## Y2ScAlO6 [P-6m2]
DFT-LDA results
CBM effective mass: 0.85 m_0

## CdHgBeTe3 [P3m1], +1.5% uniaxial strain along [1-100]
PBE+D3(BJ) results
CBM effective mass: 0.06 m_0

## Y2AlN3 [Immm, No. 71]
optB88-vdW results
remark: doubtful
CBM effective mass: 0.30 m_0

## cubic K2TeCl6 [Fm-3m]
DFT-LDA results
CBM effective mass: 0.50 m_0